formula; symmetry; system; lab value; theory; remark; conduction-band effective mass [m_0]
AlSb; F-43m; -; electron mass = 0.3 m_e (optical); DFT-PBEsol; doubtful; 0.16
NaLiSb2F12; R-3m; +1.6% biaxial strain in the (10-10) plane, other dimensions held; -; DFT-PBE; -; 0.98
Pb2ZrTiO6; Amm2; -; -; PBE+U; -; 0.31
LuYAl2O6; R32; -; -; DFT-PBE; -; 0.63
W2Mo2STe7; Pm; uniaxially strained by +2% along [100], zero transverse strain; -; DFT (LDA); -; 0.66
ScInN2; P4/mmm; -; -; DFT-r2SCAN; -; 0.14
CdSc2O4; Fd-3m; -; -; LAK; -; 0.40
Pb2SSe; P4/nmm; under biaxial strain of -1.5% in the (001) plane; -; GLLB-SC; -; 0.17